PBEsol on HSE06 geometries gives the complex formed by a missing Zn atom and Cu substituting for Zn in wurtzite ZnO (charge -1, spin 1, about Cs symmetry, nucleus: Zn with 4 O at 1.95 to 2.03 Å, 3.22 Å from the atom with the most spin, mean of 2 alike) (remark: the isotropic part lacks core polarization) an isotropic ⁶⁷Zn hyperfine coupling a of -2.51 MHz and an axial ⁶⁷Zn hyperfine coupling b (A∥ = a + 2b) of -0.63 MHz. r2SCAN+rVV10 gives a surface F atom (bonded to 2 Hf; 0.4 Å below the adsorbate-free surface's top heavy atom; one of 2 alike) beside intact adsorbed SiMe3Cl on fluorinated m-HfO2(-111) at a coverage of 18.3 F atoms nm⁻² (adsorbate coverage of 0.76 per nm²) (remark: the surface is metastable, as it has a lower form; a bond of the surface opens) a shortest bond length F-Hf of 1.98 Å and a longest bond length F-Hf of 2.41 Å.